Simulation summary

Formula; Space group; System; Method; Remark; ¹¹⁵In isotropic hyperfine constant [MHz]; Axial hyperfine parameter b for indium-115 (with A∥ = a + 2b) [MHz]
bixbyite In2O3; Ia-3; Zn on In's site next to Zr on In's site, charge +1, spin 1/2, on the In site with 6 O at a mean 2.19 Å and the In site with 6 O at a mean 2.19 Å, about C1 symmetry, nucleus: In with 6 O at 2.14 to 2.27 Å, 2.27 Å from the atom with the most spin; DD-PBE0 on HSE06 geometries; the isotropic part lacks core polarization; -55.1; -1.83